First-principles data

Compound; Symmetry; Method; Theoretical density [g/cm3]; E_coh per atom [eV atom⁻¹]
LaMgBeH7; Cm; DFT (r2SCAN); 2.96; 2.92